Calculated properties

formula  space group  method  γ_surf [J m⁻²]
trigonal ZnCd5O6(11-23) surface  P31m, no. 157  DFT (r2SCAN)  1.11